DFT results

Q: What does EAM (force field) give for NiTa8 (space group I4/mmm)?
A: The K_0 is 170 GPa.

Q: What does SevenNet-0 (machine-learned potential) give for CaCuAuSn2 (space group P-1)?
A: The K_0 is 56 GPa.